DFT results

Formula, Case, Functional, Remark, Formation energy (q = +2) [eV], Formation energy (q = +1) [eV], Formation energy (q = 0) [eV], Formation energy (q = -1) [eV]
an N vacancy near the interface of Al2O3 on Al0.25Ga0.75N(0001), "6.1 Å into the Al0.25Ga0.75N from interface 2, the N face, (000-1), of Al0.25Ga0.75N against Al2O3, at a site bonded to 4 Ga, Fermi level at the VBM of Al0.25Ga0.75N, against N2 molecules", HISS, one site in one model; not checked against measurements, -0.86, 0.58, 4.66, 8.53